formula & symmetry & theory & electron effective mass [m0] \\
\hline
ReCrLaO$_6$ & P$\bar{3}$1c, #163 & r2SCAN+U & 2.50 \\
VFr$_2$Cl$_5$F & I4mm, #107 & r2SCAN+U+rVV10 & 20.00 \\
ScMg$_2$LiSe$_4$ & P2/m, #10 & r2SCAN & 0.70 \\
Sc$_2$BrCl$_2$ & C2/m, #12 & r2SCAN+rVV10 & 2.40 \\
C$_{10}$H$_7$F$_3$O$_3$ & P$\bar{1}$, #2 & r2SCAN+rVV10 & 6.90 \\
Mn$_3$Tl$_2$Cl$_8$ & C2/m, #12 & r2SCAN+U+rVV10 & 5.30 \\
YLi$_5$S$_4$ & Immm, #71 & r2SCAN & 0.57 \\
Cu$_3$MnP$_4$O$_{16}$ & Pm, #6 & HSE06 & 0.75 \\
C7H5BrN2 & P21/c & r2SCAN+rVV10 & 4.20 \\
PuBaCl$_4$ & C2/c, #15 & r2SCAN+rVV10 & 2.40 \\
Cu$_2$KH$_3$Se$_2$O$_{10}$ & C2/m, #12 & r2SCAN & 8.20 \\
BaTa$_2$O$_{11}$P$_2$ & R$\bar{3}$m, #166 & r2SCAN & 0.98 \\
PdCoNa$_2$O$_4$ & P2/m, #10 & r2SCAN+U & 0.88 \\
Cu2SiTe3 & Fdd2 & r2SCAN+rVV10 & 0.37 \\
MnCo$_2$Na$_2$O$_6$ & C2/m, #12 & r2SCAN+U & 2.60 \\
cubic KClO$_4$ & - & r2SCAN & 0.63 \\
Sn$_2$Rb$_2$SeS$_2$ & C2/m, #12 & r2SCAN+rVV10 & 1.00 \\
HgGeTeO$_6$ & P312, #149 & r2SCAN & 0.23 \\
SmAsO$_4$ & I4$_1$/a, #88 & r2SCAN & 0.53 \\
BeAgRbBr$_4$ & P2$_1$/m, #11 & r2SCAN+rVV10 & 0.38 \\
RhSc$_2$Na$_3$O$_6$ & C2/m, #12 & r2SCAN & 4.10 \\
Mn$_2$MgNa$_2$O$_6$ & R$\bar{3}$, #148 & r2SCAN+U & 3.20 \\
Hg$_2$Br$_3$F & C2/m, #12 & r2SCAN+rVV10 & 0.42 \\
PbRbSb & P6$_3$mc, #186 & r2SCAN+rVV10 & 0.33 \\